Simulation summary

Compound & System & Theory & Remark & Result \\
\hline
Be-doped tetragonal (P42/nmc) Hf$_{0.5}$Zr$_{0.5}$O$_{2}$ with Be on 3.12% of cation sites and compensating vacancies on 1.56% of O sites & Zr$_{16}$Hf$_{15}$BeO$_{63}$ SQS supercell, one configuration, matched to the polar phase's (111) plane at -2% biaxial strain, own lowest-energy orientation & r2SCAN+rVV10 & the tetragonal cell is distorted, and is tetragonal only on average & effective coordination number of Be 3.9; mean bond length of Be 1.672 Å; effective coordination number of Hf 6.4; mean bond length of Hf 2.119 Å; effective coordination number of Zr 6.5; mean bond length of Zr 2.141 Å \\
beryllium-doped HfO$_{2}$, monoclinic P21/c polymorph, 3.12% cation-site substitution, 1.56% of O sites vacant as compensation & Hf$_{31}$BeO$_{63}$ SQS supercell, one configuration, matched to the polar phase's (111) plane at +2% biaxial strain, own lowest-energy orientation & r2SCAN+rVV10 & - & effective coordination number of Be 3.0; mean bond length of Be 1.560 Å; effective coordination number of Hf 6.6; mean bond length of Hf 2.123 Å; effective coordination number of O 3.2; mean bond length of O 2.093 Å \\
polar Pca2₁ ZrO$_{2}$ containing Be on 3.12% of cation sites together with compensating O-site vacancies on 1.56% of O sites & (001)-oriented film at +2% biaxial strain, single Zr$_{31}$BeO$_{63}$ special quasirandom structure & r2SCAN+rVV10 & - & effective coordination number of Be 3.0; mean bond length of Be 1.565 Å; effective coordination number of Zr 6.4; mean bond length of Zr 2.149 Å; effective coordination number of O 3.2; mean bond length of O 2.124 Å \\
polar Pca2₁ HfO$_{2}$ containing Be on 9.38% of cation sites together with compensating O-site vacancies on 4.69% of O sites & fully relaxed, single Hf$_{29}$Be$_{3}$O$_{61}$ SQS & r2SCAN+rVV10 & the polar phase is strongly distorted; a more distorted form of the stress-free polar phase is lower & effective coordination number of Be 3.6; mean bond length of Be 1.643 Å; effective coordination number of Hf 6.4; mean bond length of Hf 2.116 Å; effective coordination number of O 3.0; mean bond length of O 2.049 Å \\
(110)-stacked superlattice of MgO and BeO, both in the sodium chloride structure & periodic 2/1 stack of cation planes, vanishing stress tensor, sp. gr. P21/m & r2SCAN+rVV10 & not checked against measurements & effective coordination number of Be 3; largest displacement of Be from its ideal site 0.90 Å; largest displacement of O from its ideal site 0.31 Å \\
polar Pca2₁ Hf$_{0.5}$Zr$_{0.5}$O$_{2}$ containing Be on 6.25% of cation sites together with compensating O-site vacancies on 3.12% of O sites & fully relaxed, single Hf$_{15}$Zr$_{15}$Be$_{2}$O$_{62}$ SQS & r2SCAN+rVV10 & - & effective coordination number of Be 3.4; mean bond length of Be 1.609 Å; effective coordination number of Hf 6.5; mean bond length of Hf 2.118 Å; effective coordination number of Zr 6.5; mean bond length of Zr 2.141 Å \\
polar Pca2₁ ZrO$_{2}$ containing Be on 6.25% of cation sites together with compensating O-site vacancies on 3.12% of O sites & fully relaxed, single Zr$_{30}$Be$_{2}$O$_{62}$ SQS & r2SCAN+rVV10 & - & effective coordination number of Be 3.0; mean bond length of Be 1.561 Å; effective coordination number of Zr 6.6; mean bond length of Zr 2.139 Å; effective coordination number of O 3.1; mean bond length of O 2.081 Å \\
wurtzite-structure BeO with 4.17% of its cation sites occupied by Mg & fully relaxed, single Be$_{46}$Mg$_{2}$O$_{48}$ SQS & r2SCAN+rVV10 & - & effective coordination number of Be 4.0; mean bond length of Be 1.648 Å; effective coordination number of Mg 4.0; mean bond length of Mg 1.868 Å; effective coordination number of O 3.9; mean bond length of O 1.651 Å \\